Simulation summary

orthorhombic Sn₁₃Y₅ in Immm was studied in r²SCAN, where its unscreened free-carrier plasma energy ħω_p equals 3.91 eV, its smallest principal value of unscreened ħω_p equals 1.95 eV, its lowest plasmon energy ħω_pl equals 14.00 eV, its localized surface plasmon resonance quality factor −ε1/ε2 at 633 nm equals 0.38, its solar absorptance αs (opaque) equals 32 % and its light transmittance τv of a 10 nm layer equals 19 %.
hexagonal Zn₂PtMg₃Y₃ in P6̄2m was studied in r²SCAN, where its unscreened free-carrier plasma energy ħω_p equals 3.47 eV, its smallest principal value of unscreened ħω_p equals 2.84 eV, its lowest plasmon energy ħω_pl equals 11.69 eV, its localized surface plasmon resonance quality factor −ε1/ε2 at 633 nm equals 0.55, its solar absorptance αs (opaque) equals 37 % and its light transmittance τv of a 10 nm layer equals 33 %.
Within r²SCAN, tetragonal ZnNiGe in I4/mmm is found to have an unscreened free-carrier plasma energy ħω_p of 6.08 eV, a smallest principal value of unscreened ħω_p of 5.56 eV, a lowest plasmon energy ħω_pl of 15.84 eV, a localized surface plasmon resonance quality factor −ε1/ε2 at 633 nm of 0.51, a solar absorptance αs (opaque) of 38 % and a light transmittance τv of a 10 nm layer of 31 %.
Within r²SCAN, tetragonal ZnAu₂LaGe in I4̄m2 is found to have an unscreened free-carrier plasma energy ħω_p of 4.73 eV, a smallest principal value of unscreened ħω_p of 3.77 eV, a lowest plasmon energy ħω_pl of 12.59 eV, a localized surface plasmon resonance quality factor −ε1/ε2 at 633 nm of 0.28, a solar absorptance αs (opaque) of 39 % and a light transmittance τv of a 10 nm layer of 24 %.
tetragonal BiLaSr in I4/mmm was studied in r2SCAN+rVV10, where its unscreened free-carrier plasma energy ħω_p equals 3.06 eV, its smallest principal value of unscreened ħω_p equals 0.73 eV, its lowest plasmon energy ħω_pl equals 10.72 eV, its solar absorptance αs (opaque) equals 58 %, its light transmittance τv of a 10 nm layer equals 39 % and its hyperbolic bandwidth equals 0.36 eV.
monoclinic Rh₂Mg₂Ge₃ in C2/m was studied in r²SCAN, where its unscreened free-carrier plasma energy ħω_p equals 4.83 eV, its smallest principal value of unscreened ħω_p equals 4.17 eV, its lowest plasmon energy ħω_pl equals 17.79 eV, its solar absorptance αs (opaque) equals 45 %, its light transmittance τv of a 10 nm layer equals 29 % and its hyperbolic bandwidth equals 0.00 eV.
monoclinic Zr₄Sc₅N₁₀ in C2/m was studied in r²SCAN, where its unscreened free-carrier plasma energy ħω_p equals 2.76 eV, its smallest principal value of unscreened ħω_p equals 2.34 eV, its lowest plasmon energy ħω_pl equals 1.15 eV, its width of the transparent window on the high-energy side of the plasmon equals 0.83 eV, its solar absorptance αs (opaque) equals 70 % and its light transmittance τv of a 10 nm layer equals 59 %.
Within r²SCAN, tetragonal GaNi₆Ge in P4/mmm is found to have an unscreened free-carrier plasma energy ħω_p of 2.63 eV, a smallest principal value of unscreened ħω_p of 2.52 eV, a lowest plasmon energy ħω_pl of 18.06 eV, a localized surface plasmon resonance quality factor −ε1/ε2 at 633 nm of 0.51, a solar absorptance αs (opaque) of 32 % and a light transmittance τv of a 10 nm layer of 18 %.
Within r²SCAN, monoclinic AgCu₄Pd₇ in C2/m is found to have an unscreened free-carrier plasma energy ħω_p of 4.22 eV, a smallest principal value of unscreened ħω_p of 3.82 eV, a localized surface plasmon resonance quality factor −ε1/ε2 at 633 nm of 0.57, a solar absorptance αs (opaque) of 33 %, a light transmittance τv of a 10 nm layer of 26 % and a hyperbolic bandwidth of 0.00 eV.
orthorhombic SnY₃S₂ in Immm was studied in r²SCAN, where its unscreened free-carrier plasma energy ħω_p equals 3.80 eV, its smallest principal value of unscreened ħω_p equals 3.37 eV, its lowest plasmon energy ħω_pl equals 14.49 eV, its solar absorptance αs (opaque) equals 59 %, its light transmittance τv of a 10 nm layer equals 43 % and its hyperbolic bandwidth equals 0.00 eV.
hexagonal ZnCu₆Rh in P6̄m2 was studied in r²SCAN, where its unscreened free-carrier plasma energy ħω_p equals 4.48 eV, its smallest principal value of unscreened ħω_p equals 3.97 eV, its localized surface plasmon resonance quality factor −ε1/ε2 at 633 nm equals 0.71, its solar absorptance αs (opaque) equals 29 %, its light transmittance τv of a 10 nm layer equals 24 % and its hyperbolic bandwidth equals 0.00 eV.
Within r²SCAN, monoclinic ordered HfGa₀.₅Al₀.₅ in P2₁/m is found to have an unscreened free-carrier plasma energy ħω_p of 4.86 eV, a smallest principal value of unscreened ħω_p of 3.73 eV, a lowest plasmon energy ħω_pl of 17.08 eV, a solar absorptance αs (opaque) of 47 %, a light transmittance τv of a 10 nm layer of 30 % and a hyperbolic bandwidth of 0.00 eV.